[DFT (r2SCAN)] Rb6MgBr8 [Fm-3m]: formation energy = -1.9 eV/atom
[DFT (r2SCAN)] YPt5Al2 [I4/mmm, tetragonal]: formation energy = -1.1 eV/atom
[r2SCAN+rVV10] ordered Cs0.4Li0.6Br [C2/m, monoclinic]: formation energy = -1.9 eV/atom
[DFT (r2SCAN)] Sr2ZnMoO6 [Fm-3m, cubic], no spin: formation energy = -2.6 eV/atom
[DFT (r2SCAN)] ordered Mg0.8Zn0.2O [I4/m, tetragonal]: formation energy = -2.7 eV/atom
[DFT (r2SCAN)] ZrTa2C2 [C2/c, monoclinic]: formation energy = -0.7 eV/atom
[r2SCAN+rVV10] SbSiSe3 [R-3]: formation energy = -0.4 eV/atom
[HSE06+D3] Li2B2Se5 [C2/c, monoclinic]: formation energy = -0.6 eV/atom
[DFT (r2SCAN)] CuAl2S4 [Fd-3m]: formation energy = -1.0 eV/atom
[DFT (r2SCAN)] Li2CaI4 [P4122]: formation energy = -1.6 eV/atom
[SCAN] Ba2MgTe3 [Pnma, orthorhombic]: formation energy = -1.7 eV/atom
[DFT (r2SCAN)] YNi3ZnB [P6/mmm]: formation energy = -0.5 eV/atom
[DFT (r2SCAN)] TbPtGe2 [Immm, orthorhombic]: formation energy = -1.0 eV/atom
[r2SCAN+U] Sr2CuF6 [Cmce]: formation energy = -3.4 eV/atom
[r2SCAN+U] SrCo4O8 [C2/m, monoclinic]: formation energy = -1.5 eV/atom
[MS2] LiPtBi [F-43m]: formation energy = -0.4 eV/atom
[r2SCAN+U] Bi3MnO7 [Pm, monoclinic]: formation energy = -1.4 eV/atom
[DFT (r2SCAN)] Sc3N2 [R-3m]: formation energy = -1.7 eV/atom
[DFT (r2SCAN)] ZnIn2SnP4 [I-42m, tetragonal]: formation energy = -0.3 eV/atom
[r2SCAN+U+rVV10] CaCo4(TeO3)4Cl2 [C2/c, monoclinic]: formation energy = -1.4 eV/atom
[DFT (r2SCAN)] Y2ZrMoO8 [I-4, tetragonal]: formation energy = -3.3 eV/atom
[DFT (r2SCAN)] Pr2Co2SnC [Immm, orthorhombic]: formation energy = -0.3 eV/atom
[DFT (PBEsol)] Y3Ni3Ga8 [Immm, orthorhombic]: formation energy = -0.6 eV/atom
[DFT (r2SCAN)] SnGe2O6 [C2/c, monoclinic]: formation energy = -1.8 eV/atom
[DFT (r2SCAN)] Ta2GaN [P63/mmc, hexagonal]: formation energy = -0.7 eV/atom
[DFT (r2SCAN)] Al2GeS [I-42d, tetragonal]: formation energy = -0.5 eV/atom
[r2SCAN+U] Sr2CeTaO6 [C2/m, monoclinic]: formation energy = -3.5 eV/atom
[r2SCAN+rVV10] ordered BeTe0.75Se0.25 [P-4m2, tetragonal]: formation energy = -0.6 eV/atom
[DFT (r2SCAN)] γ-orthorhombic B: formation energy = 0.0 eV/atom [lab value: B (amorphous): formation enthalpy 0.039 eV/atom (298 K, relative to crystalline beta boron)]
[revTPSS] ZrTi3C2 [P-3m1]: formation energy = -0.7 eV/atom
[hybrid DFT (HSE06)] CuV5O12 [C2, monoclinic]: formation energy = -2.3 eV/atom
[DFT (r2SCAN)] chalcopyrite NaPN2 [I-42d]: formation energy = -0.8 eV/atom